DFT results

According to RPBE on r2SCAN geometries, substitutional indium on the aluminum site in purple gold (Fm3̄m) (rich limits set by the pure elements or spontaneous vacancies, ignoring other compounds) (remark: not checked against measurements) has an In impurity formation energy in the Au-rich limit, referenced to bulk In of 0.07 eV and an In impurity formation energy in the Al-rich limit, referenced to bulk In of 0.70 eV.
At the HISS level, an N dangling bond (backed by two Si) with added F near the interface of Si3N4 on the polar faces of GaN (2.5 Å into the amorphous Si3N4 from interface 2, the N face, (000-1), of GaN against Si3N4) (remark: one site in one model; the site was built around H, so may be tight; a lower structure may be missing; the passivant doesn't stay bonded at the defect; the defect moves or rebonds away from this site; not checked against measurements) shows a detachment energy of fluorine as a free atom, with the charge state staying at +1 of 6.16 eV, a detachment energy of fluorine as a free atom, with the charge state staying at 0 of 5.71 eV, a binding energy with respect to free atomic fluorine (positive if favorable) for a Fermi level at the GaN valence band edge of 7.13 eV, a F binding energy relative to the gas-phase atom (positive when bound, EF midway between the VBM and CBM of GaN) of 6.16 eV and a binding energy with respect to free atomic fluorine for a Fermi level at the GaN conduction-band edge (positive means favourable) of 4.01 eV.
At the LAK on r2SCAN geometries level, an In atom (neighbours O at 2.17, 2.17, 2.20, 2.20 and 2.20 Å; H at 1.94 Å; nearest metal Zn at 2.99 Å; 1.94 Å from the defect) at an O vacancy holding one H (charge 0; as H on metal; the missing O was bonded to 2 In and 1 Ga; nearest metals Ga at 1.7 Å, In at 2.0 Å, In at 2.4 Å, Ga at 3.3 Å and Zn at 3.4 Å) in a-InGaZnO₄ (cooling rate 3 K/ps) (remark: not checked against measurements; a learned potential made the glass; it may ionize in a larger cell; the isotropic part lacks core polarization; this form is never the stable one in HSE06) shows a ¹¹⁵In isotropic hyperfine coupling constant of 461 MHz, a smallest-magnitude principal value of the ¹¹⁵In hyperfine tensor of 441 MHz, a principal ¹¹⁵In hyperfine coupling constant of intermediate magnitude of 443 MHz and a principal hyperfine parameter Aii of ¹¹⁵In (largest in magnitude) of 499 MHz.
According to PBE0-D3(BJ) on r2SCAN+rVV10 geometries, the reaction Hf-O + H2 → Hf-H + H-O of one molecule with one Hf-O bond in a-HfAl₂O₅ (at one 1.93 Å bond picked for a low transition state, with the attacked Hf bonded to 7 O, and the leaving O to 2 Hf at an angle of 150° to the bond) (remark: barely checked against measurements; a learned potential made the glass; probably about 0.2 eV too low, to judge by coupled cluster on molecules; the search is unsure in glasses with a metal; the attacked bond doesn't fully break) has a barrier height ΔE‡ relative to the infinitely separated molecule and glass of 1.28 eV and a barrier height from the molecule's lowest-energy configuration adjacent to the bond of 0.78 eV.
According to LC-ωPBE + transition-state theory with a kT/h prefactor, Ge dangling bond with two Ge and one O back bonds near the Ge(001)/Al₂O₃ interface (0.9 Å into the Ge from interface 1, the upper (001) face of Ge against Al2O3, total charge 0, reaction: Ge• + HF → Ge-F + H) (remark: one path at one site in one model; the released atom ends up bonded, not free; the products have a lower arrangement; not checked against measurements) has a base-10 logarithm of the reverse rate constant (s⁻¹) including zero-point energy at 125 °C of -1.5 and a base-10 logarithm of the reverse rate constant (s⁻¹) including zero-point energy at 400 °C of 4.6.
According to LAK ΔSCF on r2SCAN geometries, an O atom (neighbours Zn at 1.97 Å (which has 4 O), In at 2.05 Å (4 O), In at 2.17 Å (6 O), Zn at 2.44 Å (5 O); 2.22 Å from the defect) at an O vacancy (charge +2; the missing O was bonded to 2 In, 1 Ga and 1 Zn; nearest metals Zn at 2.0 Å, Ga at 2.5 Å, In at 2.6 Å, In at 2.7 Å and Ga at 2.8 Å) in amorphous 2:1:2 indium-gallium-zinc oxide (remark: not checked against measurements; a learned potential made the glass; without the cell's charged background, about 0.2 eV higher per unit of positive charge) has an O 1s core-level binding energy shift relative to the O average in the defect-free film of -0.02 eV.
At the r2SCAN+rVV10 level, the reaction WF5* → WF4* + F* (further dissociation; following WF6 → WF5* + F*; the grafted W is bonded to three Rh of the surface) on unpassivated Rh(111) surface (0.99 nm² cell) (remark: r2SCAN+rVV10's magnetism here may be an artefact) shows a zero-point correction to the activation barrier of -0.01 eV and a ΔZPE of reaction of -0.01 eV.
According to ωB97X-D3(BJ), the reactant complex of the gas-phase protolysis Pt(MeCp)(CH3)2Cl + HCl → Pt(MeCp)(CH3)Cl2 + CH4 (singlet) has a d(H–C) for the bond formed by the reaction of 3.23 Å and a H-C MBO (bond formed on reaction) of 0.00.